DFT results

With r2SCAN, we obtain for the (10-10) face of rhombohedral zirconium hafnium carbide ZrHfC2 (R-3m) (4.7 Å thick film) a D(E) averaged from about 0.2 eV below to about 0.2 eV above E_F of 0.859 states/eV per atom.

Calculations on the (010) face of orthorhombic tungsten molybdenum silicide WMoSi4 (Cmmm) (15.6 Å thick film) with BLYP yield a D(E) averaged from about 0.2 eV below to about 0.2 eV above E_F of 0.275 states/eV per atom.